Calculated properties

PBEsol gives a neutral Pt vacancy (V(Pt)) (site 3 of 4) in ordered PtSi0.25Ge0.75 (space group Pm) (32-site supercell) a DOS within ~0.4 eV of EF of 0.282 states/eV per atom.
PBE gives rock-salt gallium(III) arsenide (space group Fm-3m) (remark: doubtful) a DOS within ~0.4 eV of EF of 0.485 states/eV per atom.
rev-vdW-DF2 predicts that Al on the Sn site (Al(Sn)) (site 3 of 3) in CuSn3O4 (space group P4mm) (8.33% Al substitution) has a DOS within ~0.4 eV of EF of 0.129 states/eV per atom.
PBEsol gives Pt3CuAl4 (space group R3) (remark: doubtful: the average over energy may be far from the value at the Fermi level itself, and can even change the other way) a DOS within ~0.4 eV of EF of 0.218 states/eV per atom.
PBE predicts that Co4NiSi10 (space group C2/m) has a DOS within ~0.4 eV of EF of 0.292 states/eV per atom.
LAK predicts that P on the N site (P(N)) (site 1 of 2) in Hf4N3 (space group I4/mmm) (6.67% P substitution) has a DOS within ~0.4 eV of EF of 0.400 states/eV per atom.
PBEsol gives In on the Si site (In(Si)) (site 1 of 2) in TaNbSi2C4 (space group P3m1) (substitution level 1/8) a DOS within ~0.4 eV of EF of 0.345 states/eV per atom.
r2SCAN gives a neutral C vacancy (V(C)) in Ge3Si2C (space group P3m1) (24-site supercell) a DOS within ~0.4 eV of EF of 0.138 states/eV per atom.
r2SCAN gives a neutral Al vacancy (V(Al)) (11-fold site) in Hf2Al3 (space group Fdd2) (30-site supercell) a DOS within ~0.4 eV of EF of 0.538 states/eV per atom.
PBEsol predicts that a neutral Pd-on-Co antisite in CoPd3 (space group Pm-3m) (32-atom cell) has a DOS within ~0.4 eV of EF of 1.433 states/eV per atom, a spin polarisation of the electronic states near the Fermi level of -56.23 % and a highest spin moment of any atom of 2.149 μB.
LAK predicts that Li on the Cu site (Li(Cu)) (7-fold site) in Cu3Se2 (space group Cm) (substitution level 1/18) has a DOS within ~0.4 eV of EF of 0.558 states/eV per atom.
LDA gives RuCoPd2Si8 (space group P2/m) a DOS within ~0.4 eV of EF of 0.266 states/eV per atom.
r2SCAN+rVV10 predicts that NbWS2Te2 (space group P-6m2) has a DOS within ~0.4 eV of EF of 0.505 states/eV per atom.
PBEsol gives Pt2AuAg (space group P2/m) a DOS within ~0.4 eV of EF of 0.541 states/eV per atom.
PBEsol predicts that LiCu3In2 (space group P-3m1) has a DOS within ~0.4 eV of EF of 0.375 states/eV per atom.
revPBE gives O substituting for N (site 3 of 4) in Hf2NbCN2 (space group Pmm2) (12.5% O) (remark: doubtful: the average over energy may be far from the value at the Fermi level itself, and can even change the other way) a DOS within ~0.4 eV of EF of 0.298 states/eV per atom.
PBEsol gives Ta4Nb4CP7 (space group Imm2) (remark: doubtful) a DOS within ~0.4 eV of EF of 0.351 states/eV per atom.
PBE+D3(BJ) gives Cl on the Te site (Cl(Te)) in PtSeTe (space group P3m1) (substitution level 1/9) a DOS within ~0.4 eV of EF of 0.370 states/eV per atom.
r2SCAN gives a 2D sheet of TaMo3Se8 a DOS within ~0.4 eV of EF of 0.316 states/eV per atom.
PBEsol gives HfZr3C3N (space group Amm2) a DOS within ~0.4 eV of EF of 0.199 states/eV per atom.
r2SCAN predicts that Zr on the Nb site (Zr(Nb)) in NbWC (space group P4/nmm) (substitution level 1/8) has a DOS within ~0.4 eV of EF of 0.428 states/eV per atom.
PBE gives CoAuSi2 (space group Pmn21) (remark: doubtful: the average over energy may be far from the value at the Fermi level itself, and can even change the other way) a DOS within ~0.4 eV of EF of 0.359 states/eV per atom.
r2SCAN predicts that Ag substituting for Pt in PtNiSi2 (space group P4mm) (1 in 8) has a DOS within ~0.4 eV of EF of 0.304 states/eV per atom.
PBE gives P on the S site (P(S)) (next to 4 Hf and 1 Zr) in HfZrGe2S2 (space group P4mm) (substitution level 1/8) a DOS within ~0.4 eV of EF of 0.168 states/eV per atom.